Calculated properties

adsorbate-free Ag(111) surface, ordered monolayer of the sulfonic acid C6H6O3S (R-SO3H → RSO3* + ½ H2, R = phenyl) by rev-vdW-DF2 (remark: not checked against measurements; a small difference, which magnifies errors) → reaction energy per added molecule (on going from 3.47 to 3.97 per nm², negative if favourable) -1.8 eV, reaction energy per added molecule (on going from 3.97 to 4.63 per nm², negative if favourable) -1.7 eV
hydroxylated monoclinic ZrO2(-111), with 4.5 bridging OH per nm², surface Zr atom (bonded to 6 O, and to Cl of the adsorbate; 1.6 Å below the adsorbate-free surface's top heavy atom; one of 2 alike) beside the adsorbed product of the step O-H* + BCl3 → O-BCl2* + HCl, coverage 0.75 per nm² by r2SCAN on r2SCAN+rVV10 geometries (remark: the product may have lower forms) → Bader charge of Zr (ground state) 2.63 e, Bader charge of Zr (with the core hole, counting its charge) 2.68 e, range of the initial-state Zr 3d5/2 shifts over the like atoms (highest less lowest) 0.25 eV
aminated monoclinic HfO2(001), with 3.8 bridging NH2 and 3.8 bridging OH per nm², then modified (added HCl: 1.9 per nm²), recoil ejection of Cl from the surface, PKA: Cl with 2 Cl–Hf bonds to the surface, depth from topmost atom: 0.96 Å, direction: outward normal, cell: 1.06 nm², temperature: 0 K by PBEsol on r2SCAN geometries (remark: not checked against measurements) → frozen-atom removal energy (to take neutral Cl far away with every atom frozen) 5.66 eV
a-In-Ga-O (cation ratio In:Ga = 1:1), In atom (bonded to 6 O; 3.78 Å from the defect) at interstitial H (charge +1; as a hydroxyl; nearest metals In at 2.4 Å, Ga at 2.4 Å, Ga at 2.5 Å, In at 2.6 Å and In at 3.8 Å) by DFT-r2SCAN (remark: not checked against measurements; a learned potential made the glass; without the cell's charged background, about 0.2 eV higher per unit of positive charge; with the core hole its sign may differ) → initial-state In 1s binding-energy shift (relative to its element's mean in the defect-free film) -0.24 eV, initial-state In 1s binding-energy shift (relative to the same atom without the defect) 0.16 eV
thermal ALD Co from Co(C5H5)2 and NH3 on Co(0001) substrates, doses: 10 Pa for 2 s then 100 Pa for 10 s, with 5 s purges by a mean-field microkinetic model on r2SCAN+rVV10//rev-vdW-DF2 (worse than guessing on published processes) (remark: this model missed its lab check; the model has no sink for the precursor's carbon, so any that stays limits growth; saturation is unsure, as dense layers rebuild the surface; no growth of Co, with solid C favoured; that may be false, as this functional puts deposition too far uphill) → net Co growth per cycle (100 °C) 0.00 atoms/nm², net Co growth per cycle (200 °C) 0.00 atoms/nm², net Co growth per cycle (300 °C) 0.00 atoms/nm²
aqueous Si(SiH3)3–Br + H3O⁺ acid hydrolysis reaction (Si–Br cleavage, cluster model of Si following a halogen etch), associative attack at 1 molar etchant, with 2 more water molecules included explicitly by ωB97M-V/SMD//B3LYP-D4 (remark: this method missed its lab check; no saddle was found, so a constrained structure stands in for it; probably too high, as the hydronium must stay beside the bond) → Gibbs energy of the second transition state relative to the separated reactants (Si-Br breaks, 25 °C) 75.9 kJ/mol
In diffusion in bulk fcc Ir by DFT-r2SCAN (remark: this method missed its lab check) → energy of the substitutional In above the most stable state of In there 0.00 eV, energy of the pair of substitutional In and a vacancy on Ir sites above the most stable state of In there 1.32 eV
a-SiO2 with 2.1 OSiMe3/nm² and 2.1 OH/nm², etch step (*O)3Si(OSi(CH3)3) + HF(g) + NH3(g) → (*O)2SiF(OSi(CH3)3) + *OH + NH3(g) (HF breaking the Si-O back bond, with NH3 as the proton's relay), reacting Si initially has O nearest neighbors at 1.59, 1.61, 1.65 and 1.65 Å and loses its bond to the one at 1.61 Å, 1.45 nm² cell by rev-vdW-DF2//r2SCAN+rVV10 (remark: not checked against measurements; a better way to the gas may need less; one patch of a glass that a learned potential made; one site of one small amorphous model) → desorption energy of the gaseous product 0.65 eV
hydroxylated hexagonal La2O3(0001), with 10.0 OH per nm², band of the Hf-Cl stretch of Cl bonded to Hf (one mode per cell) at the reacting site after the step O-H* + O-HfCl3* → (O)2HfCl2* + HCl (earlier: HfCl4 binds at O-H and loses Cl as HCl), 1.2 nm² cell by rev-vdW-DF2 (remark: one of several forms of this termination; the product may have lower forms) → mean length of the stretching bonds 2.427 Å
gaseous Si(NMe2)2(NEtMe), name: bis(dimethylamido)(ethylmethylamido)silicon by binary-encounter-Bethe (BEB) theory on G0W0 levels//ωB97X-D3(BJ) (remark: not checked against measurements) → total electron-impact ionization cross section at 8 eV 0.260 Å², total electron-impact ionization cross section at 10 eV 1.25 Å², total electron-impact ionization cross section at 12 eV 2.51 Å², total electron-impact ionization cross section at 15 eV 5.56 Å², total electron-impact ionization cross section at 20 eV 12.7 Å², total electron-impact ionization cross section at 30 eV 23.1 Å²
amorphous InGaZnO4 with 6.9 OH per nm², band of the rock of SiH3 bonded to O (2 modes per cell) at the reacting site before the step O-H* + O-SiH3* → (O)2SiH2* + H2 (earlier: SiH3(NiPr2) binds at O-H and loses NiPr2 as HNiPr2), 1.2 nm² cell by rev-vdW-DF2 (remark: such values missed their lab check in r2SCAN+rVV10; one small patch, and a learned potential made the glass) → harmonic wavenumber (intensity-weighted mean) 703 cm-1
In-Ga-Zn oxide (amorphous, 2:1:3 metal atomic ratio), O atom (bonded to 2 In and 2 Zn; 2.60 Å from the defect) at interstitial H (charge +1; as a hydroxyl; nearest metals Zn at 2.4 Å, Zn at 2.4 Å, In at 2.5 Å, In at 2.6 Å and In at 2.7 Å) by DFT-r2SCAN (remark: such values missed their lab check; a learned potential made the glass) → quadrupole coupling C_Q of ¹⁷O -2.07 MHz, field-gradient asymmetry η 0.60
H interstitial in amorphous In-La-O (In:La = 5:1), mean of the values at the individual sites by DD-PBE0 + transition-state theory with r2SCAN prefactors (remark: a learned potential made the glass; not checked against measurements) → log10 of the lowest-barrier hop's rate per second (charge +1, the proton moves to another O, at 100 °C) 4.9, log10 of the lowest-barrier hop's rate per second (charge +1, the proton moves to another O, at 250 °C) 7.2, log10 of the lowest-barrier hop's rate per second (charge +1, the proton moves to another O, at 400 °C) 8.5
a Wulff-shaped particle of θ (C2/m) Al2O3, with water at a chemical potential of -1.0 eV from a free molecule's energy at 0 K, from bulk and surface energies alone by r2SCAN+rVV10 (remark: this method missed its lab check; rough under about 2 nm) → equivalent sphere diameter below which it is more stable than the α (corundum, R-3c) phase (at that phase's density) 0.97 nm
the reaction 2 Ni(acac)2(g) + 7 AlI3(g) + 13/2 H2(g) → Ni2Al3(s) + 4 Al(acac)I2(g) + 13 HI(g), acac: acetylacetonate by ωB97M-V with measured sublimation enthalpies and rev-vdW-DF2's formation energy of the solid (remark: this method missed its lab check) → reaction enthalpy at 298 K -1.61 eV
La substituting for Hf at the 180° domain wall on (010) in ferroelectric orthorhombic (Pca2_1) HfO2, with the tetragonal pattern reversed and the polar layers in register, which is locally Pbca, at -2% biaxial strain across the polar axis, charge -1, defect at (0, 0, 0) of the non-polar parent's cell, one defect per 52 Å² of wall, wall moving with oxygen crossing the cation plane by LDA on r2SCAN+rVV10 geometries (remark: not checked against measurements; uncorrected for its images' field, which can attract the wall) → barrier for the wall to step through the defect (easier direction) 0.668 eV, barrier for the wall to step through the defect (harder direction) 0.785 eV, highest overall climb for the wall to pass the defect (easier direction) 0.943 eV, highest overall climb for the wall to pass the defect (harder direction) 1.010 eV